DFT results

According to mTASK, monoclinic Rb2I2BrCl [Cm] (applied [001]–[010] shear of +2.25%) has a calculated band gap E_g of 3.03 eV.

At the r²SCAN level, monoclinic Fe5Ni [P2/m] shows a mean distance d_avg of the 12 nearest atoms from the Fe site of 2.562 Å.

At the PBEsol+U level, MgBe2ZnS4 [P-42m] shows a Debye temperature Θ_D from the average sound velocity of 468.0 K.

At the OFR2 level, NiCu3Ga2 [P-3m1] shows a formation enthalpy of 0.06 eV per atom.